monoclinic RhTi2Te4 (C2/m) / r²SCAN / shortest Rh–Te bond length: 2.71 angstrom / shortest Ti–Te bond length: 2.73 angstrom